amorphous InGaZnO4, In atom (bonded to 5 O; 3.49 Å from the defect) at an O vacancy (charge +2; the missing O was bonded to 2 Ga and 1 Zn; nearest metals Zn at 1.6 Å, Ga at 2.3 Å, Ga at 2.3 Å, Ga at 2.6 Å and Ga at 3.2 Å) / r²SCAN (remark: such values missed their lab check, which had only other elements; a learned potential made the glass) / indium-115 quadrupolar coupling C_Q: 147 MHz / electric field gradient asymmetry parameter: 0.73